When an isolated Cu solute atom in monoclinic Hf4 N4 Sc1 (C2/m) is calculated with r2SCAN meta-GGA, the heat of solution of Cu is 2.17 eV, the heat of solution of Cu at saturation is 2.38 eV, the change of volume by one atom of Cu is -1.1 Å³ and the excess of the heat at saturation over that from the element is 0.21 eV.
When hexagonal As1 Fe4 Ga1 (P$\bar{6}$2m) is calculated with r2SCAN meta-GGA, the magnetic moment is 1.67 μB/atom.
We ran r2SCAN meta-GGA on orthorhombic Cd1 S1 Se1 Zn1 (Pna2$_{1}$) and found that its formation energy is -0.85 eV/atom.
We ran HSE06 hybrid DFT on orthorhombic IrAs$_{2}$ (iridium diarsenide) (Fdd2) and found that its theoretical least direct gap is 1.50 eV and its theoretical band gap with spin-orbit coupling is 1.02 eV. Experimentally, IrAs2 (P21/c) has an optical gap of 1.0 eV (300 K, direct, approximate).
We ran r2SCAN meta-GGA on trigonal Hf6 N3 Pt8 (P$\bar{3}$) (no spin) and found that its formation energy is -1.11 eV/atom.
When triclinic Mn15 O48 Si17 (1$\bar{1}$0) (P1) is calculated with r2SCAN+U, the surface energy is 0.85 J/m2.
We ran r2SCAN meta-GGA on monoclinic silver orthovanadate and found that its formation energy is -1.27 eV/atom.
When rhombohedral B2 C1 V2 (R$\bar{3}$m) is calculated with r2SCAN meta-GGA, the bulk modulus is 264 GPa.
When Na2GaAlO4 (P2/m) is calculated with r2SCAN meta-GGA, the density is 4.37 g/cm³, the energy above competing phases is 31 meV/atom and the cohesive energy is 4.90 eV/atom.
We ran HSE06 hybrid DFT on monoclinic Ac1 Ga1 La1 N3 (C2/c) and found that its theoretical least direct gap is 2.72 eV and its theoretical band gap with spin-orbit coupling is 2.62 eV.
We ran r2SCAN+rVV10 on orthorhombic Se1 Si6 (Pmma) and found that its formation energy is -0.07 eV/atom.
We ran r2SCAN+rVV10 on ilmenite-type NiMnO$_{3}$ (0001) and found that its semilocal ionisation energy is 5.42 eV and its semilocal electron affinity is 3.67 eV.